First-principles data

- ordered Hf<sub>0.5</sub>Ti<sub>0.5</sub>O<sub>2</sub> (space group #4): DFT-LDA (remark: doubtful) orientationally averaged effective hole mass (harmonic average) 3.101 m_e
- Cd5ZnS3Se3 (space group P3m1): r2SCAN meta-GGA orientationally averaged effective hole mass (harmonic average) 0.372 m_e
- La<sub>2</sub>YAl<sub>3</sub>O<sub>9</sub> (space group #123), (001)-plane biaxial strain: +0.75%: r2SCAN meta-GGA (remark: doubtful) orientationally averaged effective hole mass (harmonic average) 0.941 m_e
- ZnGeO<sub>2</sub> (space group #129): rev-vdW-DF2 (remark: doubtful) orientationally averaged effective hole mass (harmonic average) 0.966 m_e
- LaNbO4 (space group Cmmm): GGA-PBEsol orientationally averaged effective hole mass (harmonic average) 1.301 m_e
- ordered Sn<sub>0.25</sub>Ge<sub>0.75</sub>O<sub>2</sub> (space group #65), ε_[010] = +1.2%, uniaxial: revPBE+D3(BJ) orientationally averaged effective hole mass (harmonic average) 1.488 m_e
- Pb2BiNbO6 (space group Pmm2): GGA-PBE (remark: doubtful) orientationally averaged effective hole mass (harmonic average) 1.460 m_e
- AgCuGa<sub>2</sub>Se<sub>4</sub> (space group #82), uniaxial ε_[110] = -2.25%, ε<sub>⊥</sub> = 0: GGA-PBEsol (remark: doubtful: the gap is so narrow that the bands may be inverted) orientationally averaged effective hole mass (harmonic average) 0.104 m_e